Simulation summary

Crystal; Space group; System; Theory; Result
Sc5Se4S; I4/m; -; r²SCAN+rVV10; volume 19.7 Å³ per atom
AuSiP; R3m; -; r2SCAN; energy of formation -0.24 eV per atom
rock-salt AgF; Fm-3m; neutral Ag vacancy; r²SCAN+rVV10; change of the net moment by a vacancy 0.00 μB
NiSi₆₄; No. 166; cobalt dopant on a silicon site; the study of a defect (r²SCAN, against HSE06's band edges); defect's formation energy in mid-gap, under the growth that favours it 2.67 eV
LiScGeO4; Pnma; -; derived from HSE06, and from the study of self-trapping (r²SCAN, with the carrier's self-interaction removed), with any spin-orbit correction; calculated band gap, with any spin-orbit shift, less the depth of the self-trapped hole's level 3.92 eV
Mg₃CdS₄; No. 121; neutral vacancy on the cadmium sublattice; r²SCAN+rVV10; change of the net moment by a vacancy 2 μB
Y₇Cu₁₆RhO₃₂; No. 5; -; r²SCAN+U; energy of formation -1.77 eV per atom
NbIr; P4/mmm; (100) surface; r²SCAN+rVV10; surface energy 3.23 J/m²
Sn₃Te₄; No. 166; -; r²SCANh; volume 32.6 Å³ per atom
Ti₄Ta₂C₅; No. 12; boron at an interstitial site; r2SCAN; "binding energy of one added B atom 0.33 eV; volume that one added B atom takes up 2.1 Å³; change of the cell's net moment with one B atom added 0.00 μB"
Pt₂MnAl; No. 139; (114) face; r2SCAN; surface energy 1.76 J/m²
CuPS; Pnma; -; r²SCANh; "calculated least direct gap 0.67 eV; density 4.05 g/cm³; energy above competing phases 11 meV/atom"
Nb₂RuB₂; No. 128; oxygen at an interstitial site; r2SCAN; change of the cell's net moment with one O atom added 0.00 μB
Nb7Ga24Bi; P4/mmm; -; r2SCAN; volume 16.4 Å³ per atom
β-CrAsO₄; -; -; r²SCAN+rVV10; "largest atomic moment 2.37 μB; magnetisation 0.00 T; lead of parallel spins over the best other order -2 meV per magnetic atom"
Hf₃ZnN; No. 63; chlorine at an interstitial site; r2SCAN; "binding energy of one added Cl atom -1.53 eV; volume that one added Cl atom takes up 19.1 Å³; change of the cell's net moment with one Cl atom added 0.00 μB"
Fe₉O₁₀; No. 2; (120) face; r²SCAN+U+rVV10; surface energy 1.05 J/m²
CdAlSbTe; Pca21; -; r²SCAN+rVV10; "shear modulus 21 GPa; Young's modulus 55 GPa"
RbNb₆S₈; No. 147; -; r2SCAN; "density 5.35 g/cm³; energy above competing phases -67 meV/atom; cohesive energy 5.56 eV/atom; states at Fermi level 0.14 per eV per atom"
Si₅₃B; No. 216; -; HSE06; net moment 0.00 μB per atom
Li4EuIn; I4/mmm; -; r2SCAN; net moment 1.39 μB per atom
Y₇Mn₈SbTe₈O₄₈; No. 2; -; r²SCAN+U; calculated band gap 1.36 eV
SrMg₅; No. 191; (21-31) face; r2SCAN; surface energy 0.74 J/m²
Mo3PdPtN; P213; (201) surface; r2SCAN; surface energy 2.63 J/m²